First-principles data

r2SCAN with HSE06 band edges gives a Pm dopant on an In site in cubic ordered In0.25Al0.75As (P-43m, #215) (in the growth environment that most promotes this defect) a formation energy with Fermi level in mid gap of 2.31 eV.

r2SCAN with HSE06 band edges gives a F dopant on a S site in trigonal ScCuS2 (P3m1, #156) (1a site at x = 0, y = 0, z = 0.62, growth conditions giving the lowest defect formation energy) a formation energy with Fermi level in mid gap of 1.36 eV.

r2SCAN with HSE06 band edges gives a Dy dopant on a Ca site in monoclinic V2Ca2O7 (C2/m, #12) (in the growth environment that most promotes this defect) (remark: further charges may be stable) a formation energy with Fermi level in mid gap of -0.67 eV.

r2SCAN with HSE06 band edges gives a F dopant on an O site in triclinic CuY3O6 (P-1, #2) (2i, frac. coords. 0.48 0.74 0.98, atomic μ fixed by the host's decomposition phases) (remark: further charges may be stable) a formation energy with Fermi level in mid gap of 0.01 eV.